indium aluminum phosphide In2AlP3 [I-4m2, no. 119] by r²SCAN+rVV10 => E_f -0.5 eV/atom
C1 Hf4 N2 [C2/m, no. 12] by DFT-r2SCAN => E_f -1.4 eV/atom
ErScIn [P63/mmc] by DFT-r2SCAN => E_f -0.5 eV/atom
wurtzite ZnSe [P63mc] by DFT-r2SCAN => E_f -0.8 eV/atom [measured: ZnSe (F-43m): formation enthalpy -163 kJ/mol (298 K)]